When phosphorus at the tellurium position (PTe) in zinc-blende CdTe (-1 charge state, T_d symmetry) is calculated with HSE06 at r2SCAN's lattice, the P–Cd separation averaged over 4 neighbours of the defect's phosphorus atom (64-site supercell, single-k-point sampling) is 2.517 angstrom.